Q: What does rev-vdW-DF2 give for the reaction Ru(cyclo[C(C(CH3)2)CHCHC(CH3)CHCH])(tmm)* → Ru(tmm)* + cyclo[C(C(CH3)2)CHCHC(CH3)CHCH]* on Ru(0001) (tmm: trimethylenemethane)?
A: The Ru–C distance in the transition state, breaking bond is 3.40 Å, the magnitude of the TS imaginary frequency with the slab atoms held fixed is 52 cm^-1, the net adsorbate charge at the transition state from Bader analysis is -0.96 e and the ZPE correction to Ea,fwd is -0.04 eV.